DFT results

## rutile-phase TiO$_{2}$ containing 2 Al in place of Ti and 1 vacant O site per 16 formula units, lowest-energy config. found, (110) film strained to match IrO$_{2}$, s.g. Cm, ideal rutile axes a ≤ b
r2SCAN+rVV10 results
remark: not checked against measurements; the rutile cell can't hold a distortion that may lower it; for one orientation of the dopants
lattice constant a: 4.466 Å
lattice constant b: 4.466 Å
lattice constant c: 3.161 Å
volume per formula unit: 31.52 Å³
largest deviation of a cell angle from 90°: 0.9 degrees

## zinc blende GaN with In on 8.33% of the cation sites, stress-free, one quasi-random Ga44In4N48 cell
r2SCAN+rVV10 results
remark: not checked against measurements
lattice constant a: 4.530 Å

## Pca2₁ ZrO$_{2}$ with 18.8% Fe on cation sites, compensated by vacancies on 4.69% of O sites, relaxed lattice parameters and positions (zero stress), one Zr$_{26}$Fe$_{6}$O$_{61}$ SQS, no configurational averaging
DFT-LDA results
remark: not checked against measurements
lattice constant a: 5.180 Å
lattice constant b: 4.981 Å
lattice constant c: 5.018 Å

## cation-deficient wurtzite GaN with 2.08% of cation sites vacant to compensate Ge on 6.25% of cation sites, relaxed lattice parameters and positions (zero stress), one Ga$_{44}$Ge$_{3}$N$_{48}$ SQS, no configurational averaging
r2SCAN+rVV10 results
remark: not checked against measurements
lattice constant a: 3.175 Å
lattice constant c: 5.171 Å

## rutile-type TiO$_{2}$ with 1 Al and 1 Ta substituted on the Ti sublattice per 8-formula-unit cell, (101) epilayer commensurately strained on MoO$_{2}$, most stable atomic arrangement identified, sp. gr. P1, crystallographic axes of ideal rutile
DFT (PBEsol) results
remark: not checked against measurements; for one orientation of the dopants
lattice constant a: 4.633 Å
lattice constant b: 4.846 Å
lattice constant c: 2.921 Å
volume per formula unit: 32.76 Å³
largest deviation of a cell angle from 90°: 2.5 degrees

## wurtzite-structure AlN containing 16.7 at.% magnesium and 16.7 at.% silicon relative to total cations, (0001) growth plane, +1% biaxial strain, disorder represented by a single quasi-random Al$_{32}$Mg$_{8}$Si$_{8}$N$_{48}$ supercell
DFT-LDA results
remark: not checked against measurements
lattice constant a: 3.131 Å
lattice constant c: 4.920 Å

## polar orthorhombic (Pca21) Hf0.5Zr0.5O2 with Gd on 6.25% of the cation sites and compensating vacancies on 1.56% of the O sites, (111) film at +1% biaxial strain, one quasi-random Hf15Zr15Gd2O63 cell
DFT-LDA results
remark: not checked against measurements
lattice constant a: 5.228 Å
lattice constant b: 5.038 Å
lattice constant c: 5.065 Å

## δ′-NbN [P63/mmc]
r2SCAN meta-GGA results
lattice constant a: 2.970 Å
lattice constant c: 5.580 Å
expt.: a = 2.968, c = 5.535 Å (δ (NbN II), hexagonal, X-ray powder diffraction)